Fe$_4$AsTe$_3$ (space group P$\bar{4}$3m) (u: 9.0, double counting: fixed, bands: r2scan, kelvin: 600) was studied in r2SCAN+DMFT at 600 K with U = 9 eV and a fixed double counting, where its sensitivity of the electrical resistivity to a factor-of-ten decrease in the assumed scattering rate equals 2 %, its thermoelectric power factor S²σ of the paramagnetic phase at 600 K from DMFT equals 0.0 μW/(cm K²) and its κ$_{el}$ (DMFT, PM phase, T = 600 K) equals 4.7 W m-1 K-1.

Fe2GeN3 (space group Cmc21) (double counting: fixed, bands: r2scan, kelvin: 600) was studied in r2SCAN+DMFT at 600 K with a fixed double counting, where its sensitivity of the electrical resistivity to a factor-of-ten decrease in the assumed scattering rate equals 4 % and its κ$_{el}$ (DMFT, PM phase, T = 600 K) equals 6.2 W m-1 K-1.

Within r2SCAN+DMFT at 600 K with a fixed double counting, FeTaN$_2$ (space group P6$_3$/mmc) (double counting: fixed, bands: r2scan, kelvin: 600) is found to have a sensitivity of the electrical resistivity to a factor-of-ten decrease in the assumed scattering rate of 87 %.

Within r2SCAN+DMFT at 600 K, BaSrV$_2$O$_6$ (space group P4/mmm) (double counting: following, bands: r2scan, kelvin: 600) is found to have a sensitivity of the electrical resistivity to a factor-of-ten decrease in the assumed scattering rate of 70 %.

Ti$_3$Mn$_3$GaGe$_2$ (space group P$\bar{6}$2m) (double counting: fixed, bands: r2scan, kelvin: 600) was studied in r2SCAN+DMFT at 600 K with a fixed double counting, where its sensitivity of the electrical resistivity to a factor-of-ten decrease in the assumed scattering rate equals 8 %, its thermoelectric power factor S²σ of the paramagnetic phase at 600 K from DMFT equals 0.0 μW/(cm K²) and its κ$_{el}$ (DMFT, PM phase, T = 600 K) equals 7.3 W m-1 K-1.

Within r2SCAN+DMFT at 600 K with a fixed double counting, LaCoGe (space group P$\bar{6}$2m) (double counting: fixed, bands: r2scan, kelvin: 600) is found to have a sensitivity of the electrical resistivity to a factor-of-ten decrease in the assumed scattering rate of 19 %, a thermoelectric power factor S²σ of the paramagnetic phase at 600 K from DMFT of 0.0 μW/(cm K²) and a κ$_{el}$ (DMFT, PM phase, T = 600 K) of 4.9 W m-1 K-1.

6H-BaRuO$_3$ was studied in r2SCAN+DMFT at 600 K, where its sensitivity of the electrical resistivity to a factor-of-ten decrease in the assumed scattering rate equals 20 % and its κ$_{el}$ (DMFT, PM phase, T = 600 K) equals 4.1 W m-1 K-1.

FeZn$_3$ (space group Pm$\bar{3}$m) (double counting: fixed, bands: r2scan, kelvin: 600) was studied in r2SCAN+DMFT at 600 K with a fixed double counting, where its sensitivity of the electrical resistivity to a factor-of-ten decrease in the assumed scattering rate equals 38 % and its κ$_{el}$ (DMFT, PM phase, T = 600 K) equals 15.9 W m-1 K-1.